crystal & space group & case & theory & result \\
\hline
Cd3InTa2Pd18 & I4mm & - & r²SCAN & E_form -0.44 eV per atom \\
RuCo2NiAl2 & P3m1 & - & DFT-LDA & mean density of states in a window of roughly ±0.2 eV centred on EF 1.011 states/eV per atom; spin polarization around the Fermi energy 10.06 %; max. atomic spin moment ms 0.397 μ_B \\
Y2Co4In3 & P-3m1 & - & GGA-PBEsol & E_form -0.12 eV per atom \\
La2Co2SiGeP2 & P2_1/m & FM ordering & HISS & magnetic moment per atom 0.34 Bohr magnetons per atom \\
Al2TeS4 & C2/m & - & rev-vdW-DF2 & cell volume per atom 23.1 A^3/atom \\
Fe9Al2Si & P-3m1 & - & MACE-MPA-0 (machine-learned potential) & Hill-averaged shear modulus GH 47.22 GPa; VRH-averaged elastic modulus E 129.9 GPa; C11 303.6 GPa; C12 127.5 GPa; C13 88.31 GPa; C33 344.9 GPa \\
RbK2Tl3I6 & C2/m & - & GGA-PBEsol & cell volume per atom 43.0 A^3/atom \\
FeIr2 & C2/m & spin-parallel state & r²SCAN & magnetic moment per atom 1.11 Bohr magnetons per atom \\